Formula, Symmetry, Theory, Elastic constant C33 [GPa], Elastic constant C44 [GPa], Poisson's ratio (Hill average), Longitudinal speed of sound in a polycrystal [km/s], Transverse speed of sound in a polycrystal [km/s], Elastic Debye temperature [K]
NbZrN, "P4/nmm, tetragonal", PBEsol, 399.1, 96.58, 0.295, 6.722, 3.623, 498.2